Computed values

trigonal RhIrAsO6 (space group P-31c) | hybrid DFT (HSE06) | max abs(m) in Ir atomic spheres 0.48 Bohr magnetons
Na2CaUO4 (space group P2/m) | hybrid DFT (HSE06) | max abs(m) in U atomic spheres 1.62 Bohr magnetons
monoclinic CsRb2ZrCl8 (space group P2/m) | hybrid DFT (HSE06) | max abs(m) in Cl atomic spheres 0.33 Bohr magnetons
orthorhombic nickel diselenite (NiSe2O5) (space group Pbcn) | hybrid DFT (HSE06) | max abs(m) in Ni atomic spheres 1.74 Bohr magnetons